Computed values

GW (G₀W₀@HSE06) predicts that KN3 [#166] has a theoretical Eg (direct) of 7.652 eV.
HSE06 predicts that HP-LaPdSn (uniaxial [11-20] strain of +4.5%) has a V/N of 24 Å³ per atom.
WC gives TiAg2In4 [#123] an average DOS within approximately ±0.2 eV of the Fermi level of 0.440 states/eV per atom.
HSE06 predicts that YHfB4 [#71] has a theoretical Eg of 0.0 eV.
r²SCAN gives K3TeO4Cl [#215] (remark: without LO-TO splitting) a highest optical phonon frequency at Γ of 785 1/cm.
PBEsol gives CdBe5S4Te2 [#156] a V/N of 18 Å³ per atom.
r²SCAN gives NbNiPt [#15] (+4.5% isotropic strain within the (001) plane) a frequency of the lowest Γ-point optical mode (negative values denote imaginary frequencies) of 76.74 1/cm.
r²SCAN predicts that Li2Ta2SeS3 [#156] (uniaxial [1-100] strain of +0.75%) has a lattice parameter along the a axis of 3.401 Å, a c lattice constant of 13.09 Å, a density of 7.011 g cm⁻³, a mean distance to the closest neighbouring atom of 2.521 Å, a smallest first-neighbour distance of selenium of 2.592 Å and a d_max from Se to its first coordination shell of 2.664 Å.
PBEsol predicts that SrYSi [P4/nmm] has a density of 3.854 g cm⁻³, a mean distance to the closest neighbouring atom of 3.030 Å, a lattice parameter along the a axis of 4.781 Å, a c lattice constant of 7.712 Å and a mean bond length between the Si site and its 5 nearest neighbours of 2.992 Å.
DD-RSH-CAM gives Rb2Sb2STe2Se [#1] a theoretical Eg (direct) of 2.234 eV.
HSE06 gives Co2RhNi3Cd6 [#71] (remark: doubtful) a V/N of 16 Å³ per atom.
HSE06 predicts that MgZn2Hg2Te5 [Imm2] has a density of 6.121 g cm⁻³, a mean distance to the closest neighbouring atom of 2.733 Å, a lattice parameter along the a axis of 4.499 Å, a cell length b of 4.506 Å, a c lattice constant of 31.96 Å and a mean bond length between the Zn site and its 4 nearest neighbours of 2.687 Å.
optB88-vdW predicts that WO3 [#129] ([001]–[110] shear strain: +4.5%) (remark: without LO-TO splitting) has a highest optical phonon frequency at Γ of 984 1/cm.
r²SCAN gives Ca6ZrSe8 [#225] (+2.4% biaxial strain parallel to (111), zero out-of-plane strain) a frequency of the lowest Γ-point optical mode (negative values denote imaginary frequencies) of 77.23 1/cm, an average high-frequency dielectric constant of 5.213, a static refractive index n(0) averaged over directions of 2.283 and a linear birefringence (e-ray index minus o-ray index) of -0.005.
mBEEF gives RbScC2O6 [#148] a theoretical Eg (direct) of 4.029 eV.
PET-MAD-S 1.6 (machine-learned potential) gives K2NiF4-type Rb2MgF4 [#139] a heat of formation of -3.4 eV/atom.